## RbLiBr2 (Cmc21)
r2SCAN results
mass per unit volume: 3.30 g/cm^3
decomposition energy (negative if stable): -2 meV/atom
energy of cohesion: 3.12 eV/atom